GaIn2As3 (space group #139)
functional: PBEsol
formation energy: -0.03 eV atom⁻¹